DFT results

Crystal  Space group  Method  ⟨d⟩ from the Ge site to its 6 NNs [angstrom]
ZrGe3O8  Cm, no. 8  PBEsol  1.917
Ge6S5Se  C2/m, no. 12  PBE  2.733
GeSSe  C2/m, no. 12  r2SCAN+D3(BJ)  2.478
Ge5S3Se7  Cm, no. 8  PBE+D3(BJ)  2.524
GeSiO4  P21/c  r2SCAN  1.923
zirconium orthogermanate  C2/m, no. 12  PBEsol  2.027
HfZrGe2O8  Pm, no. 6  PBE  1.956
GeSn2SiO8  C2/m, no. 12  PBE  1.947